1. Np4Tc7Ge6 (Im-3m): r2SCAN volume 17.1 Å³/atom
2. ThTe4 (P4/nbm): r²SCANh ΔE_f -0.92 eV/atom
3. Ni3Ge2Sb (P6/mmm): LDA ΔE_f -0.28 eV/atom
4. TiLaS3 (Pnma): HSE06 calculated minimum vertical gap between the valence and conduction bands 1.25 eV